Simulation summary

r2SCAN+rVV10 predicts that Cs2S3 (space group Cmc21) has an E_form of -1.0 eV atom⁻¹.